a learned potential gives amorphous Si43Al30Y27 oxynitride with 15% N a ρ_mass of 3.436 g/cm^3, a number density n of 77.565 atoms/nm³ and a mean cationic coordination number of 4.780.

r²SCAN+rVV10 predicts that amorphous In₆Se₆₇S₂₇ (remark: a learned potential made the glass) has a dens. of 3.83 g/cm^3.

r²SCAN+rVV10 gives amorphous 46Ga₂O₃–46.7ZnO–7.3SnO₂ (mol%) (remark: a learned potential made the glass) a dens. of 5.32 g/cm^3.

r²SCAN+rVV10 gives amorphous Si₄₅Te₅₅ (remark: a learned potential made the glass) a dens. of 4.16 g/cm^3.

r²SCAN predicts that amorphous Ta₇₉Cu₁₅Ti₆ (remark: a learned potential made the glass; some cells are partly ordered) has a dens. of 14.8 g/cm^3.

r²SCAN+rVV10 gives amorphous Si₀.₆₇Al₀.₂₄Ba₀.₀₉O₀.₇₅₁N₀.₆₉₃ (remark: a learned potential made the glass) a mass density ρm of 3.183 g/cm^3, a Young's modulus of elasticity of 137.323 GPa, a mean cationic coordination number ⟨CN⟩ of 4.433, an average distance between bonded atoms of 1.942 Å and an energy of formation of -2.101 eV atom⁻¹.

r²SCAN+rVV10 predicts that amorphous 87.6SiO₂–12.4Al₂O₃ (mol%) (remark: a learned potential made the glass) has a mass density ρm of 2.358 g/cm^3, a Young's modulus of elasticity of 78.571 GPa, a mean cationic coordination number ⟨CN⟩ of 4.014, an average distance between bonded atoms of 1.648 Å and an energy of formation of -2.998 eV atom⁻¹.

r²SCAN+rVV10 gives amorphous 95.8HfO₂–4.2Al₂O₃ (mol%) (remark: a learned potential made the glass) a mass density ρm of 9.105 g/cm^3, a Young's modulus of elasticity of 150.711 GPa, a mean cationic coordination number ⟨CN⟩ of 6.322, an average distance between bonded atoms of 2.091 Å and an energy of formation of -3.689 eV atom⁻¹.